Calculated properties

Calculations on the (0001) surface plane of Nb2Ru9Ta (P-3m1, trigonal) (6.7-Å-thick slab) with PBEsol yield an average nearest-neighbour interatomic distance of 2.650 angstrom, a film thickness measured between the outermost atomic centers of 4.312 angstrom and a shortest interatomic distance of 2.630 angstrom.